First-principles data

Calculations on the (001) surface of LaMgNi2 [Pnma] (no spin) with r²SCAN yield a surface energy of 0.99 J/m2.